Computed values

We ran rev-vdW-DF2 on a 2D slab of α-titanium(III) chloride (1L) and found that its cleavage energy is 0.23 J m-2.